Calculated properties

Q: What does PBEsol ΔSCF on r2SCAN+rVV10 geometries give for an O atom (in CH2O2; bonded to H and C; donating an H bond to O) of reacted HCOOH (turned into C2H5O2 (with CH3 from the slab, on Si)) on α-cristobalite SiO₂(101) with OSiMe3 and OH coverages of 2.4 and 2.4 nm⁻² (coverage = 0.61/nm2) (remark: its lab check passed, but had no case like this; one of several forms of this termination; other products may be lower)?
A: The E_B(O 1s) (adsorbate-free surface E_vac = 0, calibrated to one experimental line) is 537.64 eV and the O 1s binding energy shift relative to the substrate peak is 0.42 eV.